Computed values

When the elementary step cyclo[CCCH₂CCHCHCHCH]* → cyclo[CCCH₂CCCHCHCH]* + H* on the Al/Ir-terminated IrAl(110) surface is calculated with optB88-vdW//rev-vdW-DF2 (remark: the same calculation in rev-vdW-DF2 missed its lab check), the ETS − EIS, with the adsorbed reactant as initial state is 0.91 eV.
We ran HSE06-D3(BJ)//r2SCAN+rVV10 on the reaction [C6H4N3]* + HfCp(NMe2)3 → NMe2* + [C6H4N3]Hf(C5H5)(NMe2)2 (HfCp(NMe2)3 = (cyclopentadienyl)tris(dimethylamido)hafnium) at a full inhibitor layer of benzotriazole (bound by benzotriazole + OH* → C6H4N3* + H2O; 2.1 per nm²) on a-SiO₂ (4.1 OH/nm²) (1.45 nm² cell) (remark: not checked against measurements; an unconfirmed saddle; one patch of a glass that a learned potential made; the slab has a lower form) and found that its energy of the transition state with respect to the separated reactants is 0.15 eV and its activation barrier relative to the adsorbed state is 1.23 eV.
When the reaction [C2H3O2]* + HfCpCl3 → Cl* + [C2H3O2]Hf(C5H5)Cl2* (HfCpCl3 = trichloro(cyclopentadienyl)hafnium) at a full inhibitor layer of acetic acid (bound by AcOH → C2H3O2* + ½ H2; 7.6 per nm²) on bare Ru(0001) (1.57 nm² cell, gas at 10 Pa) is calculated with transition-state theory on rev-vdW-DF2//r2SCAN+rVV10 (remark: not checked against measurements; a higher saddle may lie on the way; a product has no bond to the surface, and might desorb; with estimated vibrations), the log10(r_net / s⁻¹) per site at 150 °C, competing reactions neglected is -28.8, the log10(r_net / s⁻¹) per site at 250 °C, competing reactions neglected is -23.7 and the log10(r_net / s⁻¹) per site at 350 °C, competing reactions neglected is -20.2.
When O⁺ fragment ion production via e⁻ + ReO₂F → ReOF + O⁺ + 2e⁻ in the gas phase is calculated with ωB97M-V//ωB97X-D3(BJ) (remark: not checked against measurements), the reaction threshold energy from thermochemistry at 0 K is 20.50 eV.
When Ptᵢ in 2H-molybdenum disulphide (space group P6₃/mmc) is calculated with DD-RSH-CAM (remark: this charge state isn't settled), the shortest Pt–S separation, defect charge +1 is 2.19 Å.
When bis(cyclopentadienyl)dihydridomolybdenum adsorbed on a full inhibitor layer of acetic acid (bound by AcOH → C2H3O* + O* + ½ H2; 3.9 per nm²) on clean (110) facet of Mo (1.54 nm² cell, gas at 10 Pa) is calculated with transition-state theory on optB88-vdW//r2SCAN+rVV10 (remark: not checked against measurements; with estimated vibrations), the lg θeq for molecular adsorption at 250 °C, with no reactions considered is -10.4.
When the fragmentation Ta(NH₂)F₄(a) → TaF₄(a) + NH₂(a) on (101̄1)-oriented ε-TaN with nitrogen termination is calculated with rev-vdW-DF2 (remark: this method missed its lab check; an earlier saddle may be higher), the ETS − EIS, with the adsorbed reactant as initial state is 0.57 eV.
We ran ωB97M(2)//PBE0-D3(BJ) on the gas-phase reaction Ga(tBu)3 → GaH(tBu)2 + Me2C=CH2 (remark: not checked against measurements) and found that its reaction enthalpy ΔHr at T = 298 K is 77.1 kJ/mol.